DFT results

crystal  symmetry  theory  bulk modulus K [GPa]
BeHg$_6$Te$_7$  R3  PET-OMAD-S (machine-learned potential)  42
CoIr$_2$W  Amm2  MACE-MPA-0 (machine-learned potential)  360
Mg2Ga2Te2Se3  P-3m1  rev-vdW-DF2  33
SrMnGa3  Pm-3m  SevenNet-l3i5 (machine-learned potential)  68